Computed values

At the r2SCAN+U level, Cd1 Cs1 I6 U1 (space group P312) shows an in-plane (ab) electron effective mass of 0.93 m_e and an electron effective mass along [001] of 1.9 m_e.
At the r2SCAN level, Al3 Pt2 Rh1 Zr3 (space group P-62m) shows a wavelength of the dip in R(λ) of 400 nm and a minimum reflectance of the dip of 44 %.
According to r2SCAN, KFeZrS3 (space group Cmcm) has a DOS at the Fermi level of 0.25 per eV per atom.
According to r2SCAN+rVV10, Cs2Na2CeS4 (space group C2/m) has a mean atomic volume of 29 Å3/atom.